First-principles data

Crystal; Symmetry; System; Functional; Remark; Result; measured
CsScCl4; P42/nmc, no. 137; biaxially strained by -2% in the (001) plane; GGA-PBE; -; calculated direct gap Eg,dir 4.588 eV; -
ordered TiSi0.75Ge0.25; Pmmm, no. 47; -; DFT-LDA; -; density of electronic states g(E) within roughly 0.4 eV on either side of the Fermi level 0.649 states/eV per atom; -
HfMoN2; P4/mmm, no. 123; -; r²SCAN; -; formation energy -1.11 eV per atom; -
silicon(IV) oxide; P6222, no. 180; -; DFT-LDA; -; energy relative to the P6422 phase 0.00 meV per atom; -
pyrochroite H2MnO2; P-3m1; -; PBE+D2; "not the ground state; doubtful: it includes the strain energy of another functional's geometry"; formation energy -1.16 eV per atom; formation enthalpy = -1.448 eV/atom (single crystal, 298 K)
ordered Sn0.5Si0.5O2; F-43m, no. 216; -; rigid-ion Morse (force field); -; K0 97 GPa; -
ordered CuGa0.5Al0.5O2; P-3m1, no. 164; -; GGA-PBE; -; cell volume per atom 10.9 Å³ per atom; -
BaSr2TiCrO8; R3m; -; HSE; -; calculated direct gap Eg,dir 2.744 eV; -